DFT results

Hf₂Se₃ (space group C2/c) was studied in PET-OMat-S (machine-learned potential), where its wavenumber of the lowest-lying optical phonon at the Brillouin zone centre (negative if imaginary) equals -39.88 cm⁻¹.
Within DFT (PBEsol), CaNiO₃ (space group I4/mcm) (remark: doubtful) is found to have a wavenumber of the lowest-lying optical phonon at the Brillouin zone centre (negative if imaginary) of -73.09 cm⁻¹.
Within PET-OMat-S (machine-learned potential), IrCo (space group I41/amd) is found to have a wavenumber of the lowest-lying optical phonon at the Brillouin zone centre (negative if imaginary) of 138.3 cm⁻¹.
Al4PAs3 (space group P3m1) was studied in PET-OMat-S (machine-learned potential), where its wavenumber of the lowest-lying optical phonon at the Brillouin zone centre (negative if imaginary) equals 60.19 cm⁻¹.
Within MACE-MPA-0 (machine-learned potential), Y₂SiSe (space group I4₁/amd) is found to have a wavenumber of the lowest-lying optical phonon at the Brillouin zone centre (negative if imaginary) of 83.02 cm⁻¹.
Within SevenNet-0 (machine-learned potential), InGaB2As4 (space group P1) is found to have a wavenumber of the lowest-lying optical phonon at the Brillouin zone centre (negative if imaginary) of 40.93 cm⁻¹.
Ir₅Pt (space group Cmmm) was studied in DFT (PBEsol), where its wavenumber of the lowest-lying optical phonon at the Brillouin zone centre (negative if imaginary) equals 114.9 cm⁻¹.
Y₅IrZn₄ (space group P4/mmm) was studied in SevenNet-l3i5 (machine-learned potential), where its wavenumber of the lowest-lying optical phonon at the Brillouin zone centre (negative if imaginary) equals 38.32 cm⁻¹.
Cd3ZnS3Te (space group R3m) was studied in PET-MAD-S 1.6 (machine-learned potential), where its wavenumber of the lowest-lying optical phonon at the Brillouin zone centre (negative if imaginary) equals 48.56 cm⁻¹.
SrNi4P2 (space group Cmmm) was studied in DFT (PBEsol), where its wavenumber of the lowest-lying optical phonon at the Brillouin zone centre (negative if imaginary) equals 72.44 cm⁻¹.
Within DFT (PBEsol), SrMg2Zn2 (space group I4/mmm) is found to have a wavenumber of the lowest-lying optical phonon at the Brillouin zone centre (negative if imaginary) of 98.51 cm⁻¹.
CsHSe (space group R3m) was studied in DFT (r2SCAN), where its wavenumber of the lowest-lying optical phonon at the Brillouin zone centre (negative if imaginary) equals 57.33 cm⁻¹.
Zr₂Pd₂AlSb (space group I4̄2d) was studied in DFT (r2SCAN), where its wavenumber of the lowest-lying optical phonon at the Brillouin zone centre (negative if imaginary) equals 107.8 cm⁻¹.
TaV₅C₆ (space group C2/m) was studied in PET-OMAD-S (machine-learned potential), where its wavenumber of the lowest-lying optical phonon at the Brillouin zone centre (negative if imaginary) equals 70.21 cm⁻¹.
WRh8 (space group I4/mmm) was studied in DFT (PBEsol), where its wavenumber of the lowest-lying optical phonon at the Brillouin zone centre (negative if imaginary) equals 139.2 cm⁻¹.
SrAu₂Ge₂ (space group P4/nmm) was studied in DFT (PBEsol), where its wavenumber of the lowest-lying optical phonon at the Brillouin zone centre (negative if imaginary) equals 32.29 cm⁻¹.